{"compound": "diffusion of copper along a Σ7 (321)[-111] symmetrical tilt grain boundary in face-centered cubic gold", "method": "DFT-PBEsol", "remark": "the same calculation in r2SCAN missed its lab check; may depend on the cell's width", "activation energy in the easiest direction minus the bulk value [eV]": -0.35, "difference between grain-boundary and bulk activation energies plus segregation energy (lowest-barrier direction) [eV]": -0.49}
{"compound": "self-diffusion along a symmetrical (11-21)[1-100] tilt grain boundary in hexagonal close-packed titanium", "method": "RPBE", "remark": "the same calculation in r2SCAN missed its lab check; not relaxed in its magnetic state; may depend on the cell's width", "activation energy in the easiest direction minus the bulk value [eV]": -0.99}
{"compound": "O diffusion along the coincidence interface of Mo(110) with Ti-terminated TiN(111)", "system": "lattices matched 14:13 by surface cells, in-plane rotation 0.8°, TiN lattice strained to fit by 0.2% and -2.7%", "method": "DFT-PBEsol", "remark": "the same calculation in r2SCAN missed its lab check; an idealized interface; the saddle lies below the minimum in this method, so it's no true barrier", "activation energy in the easiest direction minus the bulk value [eV]": 1.76, "difference between grain-boundary and bulk activation energies plus segregation energy (lowest-barrier direction) [eV]": -1.44}
{"compound": "GB diffusion of Ta in fcc Cu, Σ9 (221)[1-10] symmetric tilt boundary", "method": "DFT-PBEsol", "remark": "the same calculation in r2SCAN missed its lab check; may depend on the cell's width", "activation energy in the easiest direction minus the bulk value [eV]": -0.73, "difference between grain-boundary and bulk activation energies plus segregation energy (lowest-barrier direction) [eV]": -1.05}